r²SCAN run on F_O in amorphous In-Ga-Zn-O (In:Ga:Zn = 4:1:1), fourfold-coordinated O site, originally 1.98 Å from Ga, 2.05 Å from Zn, 2.11 and 2.21 Å from two In, Fermi level at the bottom of the conduction band, ½F2 and ½O2 as references (remark: a learned potential made the glass; not checked against measurements; one site in one model; may include the glass's own relaxation; in a larger cell the conduction band may take its electrons) finished: formation energy (charge -1) = 0.60 eV
DD-PBE0 run on F on O's site in amorphous InGaZnO4 (cooled at 270 K/ps), at an O site originally bonded to Ga at 1.90 Å, Ga at 2.04 Å, In at 2.12 Å, In at 2.30 Å, Fermi level at the conduction band minimum, against ½F2 and ½O2 (remark: a learned potential made the glass; not checked against measurements; one site in one model) finished: formation energy (charge +1) = -0.42 eV, formation energy (charge -1) = 0.64 eV